Simulation summary

CGeSi (P3m1) by DFT-LDA -> average DOS within approximately ±0.2 eV of the Fermi level 0.191 states/eV per atom
Rb2AuCuSe2 (C2/m), +2% uniaxial strain along [100] by GGA-PBEsol -> εs 8.7
Au4BaPt (Cmmm), 4 GPa by r²SCAN -> lowest zone-centre optic mode frequency (negative when imaginary) 52.15 cm-1
GeW7 (Pm-3) by MACE-MPA-0 (machine-learned potential) (remark: without LO-TO splitting) -> highest optical phonon frequency at Γ 193 cm-1
Al3In4P2Sb5 (R3m) by HSE -> mean atomic volume 29.8 Å³ per atom
BaF6Si (R-3) by GGA-PBEsol -> formation energy -3.55 eV/atom [experimental value: BaF6Si (R-3m): formation enthalpy = -2894 kJ/mol, or -3.749 eV/atom (298 K)]
FeNb5 (P4/mmm) by r2SCAN+rVV10 -> average DOS within approximately ±0.2 eV of the Fermi level 1.003 states/eV per atom, degree of spin polarisation around EF 9.84 %, highest spin magnetic moment among all atomic sites 2.060 μB
BrHHg (P1), at the lattice parameters of HgHI by rVV10 -> calculated bandgap 1.10 eV